Computed values

Formula & Space group & Method & Result \\
\hline
In₂ZrY & Cmmm, #65 & r2SCAN & electric field gradient Vzz at In -14.8 ×10²¹ V/m²; (Vxx − Vyy)/Vzz at the In site 0.04; unsigned quadrupole coupling constant (QCC) of In 276 MHz; highest pure quadrupole resonance frequency of indium 46.0 MHz \\
LaCa₂SrS₄ & P2/m, #10 & r2SCAN & C46 14.9 GPa \\
Be₂LaLiH₈ & P3̄, #147 & r²SCAN shifted to the HSE06 gap & long-wavelength index of refraction 1.95; ion-clamped dielectric constant 3.81; n at 589 nm 2.02; double refraction at long wavelengths 0.004; birefringence at 589 nm 0.014; Abbe no. 20 \\
Ga₄Cu₉Sr & I4/mcm, #140 & r2SCAN & unscreened free-carrier plasma energy ħω_p 4.25 eV; minimum unscreened plasma energy over polarizations 3.98 eV; energy of the lowest plasmon mode 13.41 eV; negative of the ratio of the real to the imaginary part of the permittivity at 633 nm 0.41; solar absorptivity of the opaque material 28 %; daylight transmittance of a 10 nm film 26 % \\
CuCoLaGe₂ & I4̄m2, #119 & r2SCAN & magnetic moment per atom 0.35 μ_B/atom \\
NiZnAs₂O₇ & P2₁/c, #14 & r²SCAN+U shifted to the HSE06 gap & long-wavelength index of refraction 1.82; ion-clamped dielectric constant 3.32; n at 589 nm 1.85; double refraction at long wavelengths 0.058; birefringence at 589 nm 0.061; Abbe no. 40 \\
ScYO₂S & P4mm, #99 & HSE06 & calculated minimum direct band gap 4.48 eV; calculated energy gap including spin-orbit interaction 4.36 eV \\
Co₂HfY₂ & Immm, #71 & r2SCAN & magnetic moment per atom 0.00 μ_B/atom \\
Rh₆Mn₅Mg & Immm, #71 & r2SCAN & ⟨q_Bader⟩(Mg) 1.60 e; ⟨q_Bader⟩(Mn) 0.80 e; ⟨q_Bader⟩(Rh) -0.93 e \\
Cu₂CaO₄ & I4₁/amd, #141 & r2SCAN & VB1–VB2 splitting 0.06 eV \\
Cs4AsF & C2/c & r²SCAN+rVV10 & electron m* (∥ a) 0.21 mₑ; electron effective mass me* along the b direction 0.23 mₑ; effective mass of electrons along the ab-plane normal 0.27 mₑ \\
SnGa₃Pt₁₂ & P4/mmm, #123 & r2SCAN & n(Pt 5d) per atom summed over filled states 8.9; Pt 5d-band center vs. EF (occupied states) -3.41 eV; n(Ga 4s) per atom summed over filled states 1.3; Ga 4s-band center vs. EF (occupied states) -6.63 eV; n(Ga 4p) per atom summed over filled states 2.1; Ga 4p-band center vs. EF (occupied states) -4.92 eV \\
PtNi₂Ta & I4̄m2, #119 & r2SCAN & E_f -0.53 eV atom⁻¹ \\
Sn₃Mg & P6₃/mmc, #194 & r2SCAN & electric field gradient Vzz at Mg 0.16 ×10²¹ V/m²; (Vxx − Vyy)/Vzz at the Mg site 0.00; unsigned quadrupole coupling constant (QCC) of Mg 0.783 MHz; highest pure quadrupole resonance frequency of magnesium 0.235 MHz; electric field gradient Vzz at Sn -3.57 ×10²¹ V/m²; (Vxx − Vyy)/Vzz at the Sn site 0.29 \\
Ti₄N₃S & P6₃/mmc, #194 & r2SCAN & 3d-projected local density of states at the Fermi level per eV per titanium atom 0.68; 2p-projected local density of states at the Fermi level per eV per nitrogen atom 0.070; 3p-projected local density of states at the Fermi level per eV per sulfur atom 0.089 \\
Bi₄SnLa₂ & I4/mmm, #139 & r²SCAN+rVV10 & real relative permittivity (n² − k²) at 633 nm -3.6; dielectric loss factor ε″ at 633 nm wavelength 16 \\